DFT results

* gaseous InBr2⁻, singlet, anion of: indium dibromide: ωB97X-D3(BJ) centre-to-ligand In–Br distance 2.678 angstrom, Br–In–Br interatomic angle 98 deg
* gaseous InBr3(PMe3)⁻, doublet, anion of: tribromo(trimethylphosphine)indium: ωB97X-D3(BJ) centre-to-ligand In–Br distance 2.696 angstrom, distance between In and P 2.629 angstrom, Br–In–Br interatomic angle 118 deg, narrowest Br–In–P angle 82 deg, largest angle subtended at In by Br and P 83 deg
* gaseous InBr, name: indium monobromide: ωB97X-D3(BJ) distance between In and Br 2.530 angstrom
* gaseous InBr3(C2H4)⁻, doublet, anion of: tribromo(ethylene)indium: ωB97X-D3(BJ) centre-to-ligand In–Br distance 2.528 angstrom, shortest center-to-ligand In-C distance 2.202 angstrom, max. central atom-ligand distance d(In-C) 2.999 angstrom, smallest Br–In–Br valence angle 107 deg, θ_max(Br–In–Br) 108 deg, smallest Br-In-C2H4 angle 102 degrees
* gaseous InBr2I⁻, doublet, anion of: dibromoiodoindium: ωB97X-D3(BJ) centre-to-ligand In–Br distance 2.569 angstrom, distance between In and I 2.745 angstrom, Br–In–Br interatomic angle 107 deg, angle Br-In-I 108 deg